Crystal & System & Theory & Remark & Outward E$_{kin}$ of Cl after escape (estimate for 6.661 eV recoil) [eV] & Outward E$_{kin}$ of Cl after escape (estimate for 7.364 eV recoil) [eV] \\
\hline
initially clean Al(111) with 7.3 Cl atoms added per nm² & recoil ejection of Cl from the surface, Cl knocked outward at 0° to the surface normal, no atom higher, 1 Cl-Al bond to the substrate, 0.83 nm² supercell at 0 K & r2SCAN molecular dynamics & not checked against measurements & 0.52 & 1.50 \\